Computed values

1. Cu₂AgAu (Fm3̄m): r²SCAN electronic DOS at the Fermi energy 0.28 per eV per atom
2. TiRhGe (Pnma): r²SCAN electronic DOS at the Fermi energy 0.79 per eV per atom
3. Y6Sb2Te3Se (C2/m): r²SCAN+rVV10 electronic DOS at the Fermi energy 0.37 per eV per atom
4. Hf₂ZrIrN (Cmcm): r²SCAN electronic DOS at the Fermi energy 0.42 per eV per atom
5. Sc5HfAg4 (P4/mmm): r²SCAN electronic DOS at the Fermi energy 0.78 per eV per atom
6. Na2Ca2Ta3O10 (I4/mmm): r²SCAN electronic DOS at the Fermi energy 0.086 per eV per atom
7. Sc2Zn5Al (Amm2): r²SCAN electronic DOS at the Fermi energy 0.43 per eV per atom
8. Ca₂MnPt₃Ga₄ (P4̄m2): r²SCAN electronic DOS at the Fermi energy 0.47 per eV per atom
9. La₄AgGaO (Cmcm): r²SCAN electronic DOS at the Fermi energy 0.27 per eV per atom
10. Ce₃Nd₄PmN₈ (R3̄m): r²SCAN electronic DOS at the Fermi energy 0.49 per eV per atom
11. Ni5Ir (Cmmm): r²SCAN electronic DOS at the Fermi energy 1.14 per eV per atom
12. La2Mg3Pt2Al (Cm): r²SCAN electronic DOS at the Fermi energy 0.47 per eV per atom
13. La₂Cu₂Zn₁₅ (R3̄m): r²SCAN electronic DOS at the Fermi energy 0.38 per eV per atom
14. Sr2Ag4InBi3 (P-4m2): r²SCAN+rVV10 electronic DOS at the Fermi energy 0.24 per eV per atom
15. EuPtSn (Pnma): r²SCAN electronic DOS at the Fermi energy 0.69 per eV per atom
16. Nb12CuAl3 (Pmmm): r²SCAN electronic DOS at the Fermi energy 1.17 per eV per atom